Calculated properties

1. HfNbCoSi2 (hafnium niobium cobalt silicide) (C2/m), (010)-oriented surface, 7.6 Å thin film: SG4 (remark: doubtful: it includes the strain energy of another functional's geometry) surface energy γ 2.82 J/m2
2. TiTaGe (titanium tantalum germanide) (I4/mmm), neutral V_Ta defect, vs. pure elements, 30 atoms/cell: PET-MAD-S 1.6 (machine-learned potential) ΔEf 1.19 eV
3. ZrTaCoSi2 (zirconium tantalum cobalt silicide) (I-4m2): HSE12s theoretical band-gap energy 0.00 eV
4. La2NiAu2 (C2/m): HSE N(E) within ~0.2 eV of EF 0.450 states/eV per atom